## Na5Li4Ti5O14 (space group P1)
r2SCAN+U results
magnetic polarization J: 0.041 T

## PdNi<sub>4</sub>Sc (space group F-43m)
r2SCAN meta-GGA results
magnetic polarization J: 0.28 T
P(E<sub>F</sub>): -53 %

## CoLiNa<sub>3</sub>TeO<sub>6</sub> (space group C2)
r2SCAN+U results
magnetic polarization J: 0.27 T

## Fe2CoRuSb8 (space group P2/m)
r2SCAN meta-GGA results
magnetic polarization J: 0.023 T
P(E<sub>F</sub>): 5 %

## PuBa<sub>2</sub>K<sub>3</sub>O<sub>6</sub> (space group C2/m)
r2SCAN+U results
magnetic polarization J: 0.15 T

## Ti<sub>2</sub>NpNa<sub>3</sub>Te<sub>6</sub> (space group C2/m)
r2SCAN+rVV10 results
magnetic polarization J: 0.20 T
P(E<sub>F</sub>): 100 %

## Cr<sub>2</sub>CaCs<sub>3</sub>Br<sub>9</sub> (space group P-3m1)
r2SCAN+U+rVV10 results
magnetic polarization J: 0.20 T
P(E<sub>F</sub>): 100 %

## Sn<sub>2</sub>MnO<sub>6</sub> (space group P4<sub>2</sub>/mnm)
r2SCAN+U results
magnetic polarization J: 0.35 T

## FeCo2InN (space group P4/mmm)
r2SCAN meta-GGA results
magnetic polarization J: 0.89 T
P(E<sub>F</sub>): -33 %

## V<sub>6</sub>LiO<sub>13</sub> (space group C2/m)
r2SCAN+U results
magnetic polarization J: 0.26 T
P(E<sub>F</sub>): 100 %

## AlMn (space group I4<sub>1</sub>/amd)
r2SCAN meta-GGA results
magnetic polarization J: 1.26 T
P(E<sub>F</sub>): -36 %
expt.: AlMn (L1_0, P4/mmm): saturation magnetisation = 0.704 T

## NiFe<sub>3</sub>Y<sub>2</sub> (space group R-3m)
r2SCAN meta-GGA results
magnetic polarization J: 0.74 T
P(E<sub>F</sub>): -52 %

## Fe2OF3 (space group Imma)
r2SCAN+U results
magnetic polarization J: 0.17 T

## U(C2O4)2·2H2O (space group C2/c)
r2SCAN+rVV10 results
magnetic polarization J: 0.12 T

## FeBa<sub>2</sub>F<sub>6</sub> (space group Cmce)
r2SCAN+U results
magnetic polarization J: 0.29 T

## LiTl4Np3Te8 (space group R-3m)
r2SCAN+rVV10 results
magnetic polarization J: 0.22 T
P(E<sub>F</sub>): 81 %

## Ni<sub>3</sub>K<sub>2</sub>F<sub>8</sub> (space group C2/m)
r2SCAN+U results
magnetic polarization J: 0.36 T

## NaCu2NpCl8 (space group P-1)
r2SCAN+rVV10 results
magnetic polarization J: 0.078 T

## Ba2YbSbO6 (space group Fm-3m)
r2SCAN meta-GGA results
magnetic polarization J: 0.079 T

## EuPbI<sub>4</sub> (space group P2/m)
r2SCAN+rVV10 results
magnetic polarization J: 0.32 T

## Np<sub>3</sub>LaNa<sub>4</sub>Se<sub>8</sub> (space group R-3m)
r2SCAN+rVV10 results
magnetic polarization J: 0.32 T

## V<sub>3</sub>TiO<sub>8</sub> (space group Cc)
r2SCAN+U results
magnetic polarization J: 0.25 T

## BaEu(CN2)Br2 (space group Cm)
r2SCAN meta-GGA results
magnetic polarization J: 0.47 T

## GdBr3·6H2O (space group P2/c)
r2SCAN+rVV10 results
magnetic polarization J: 0.31 T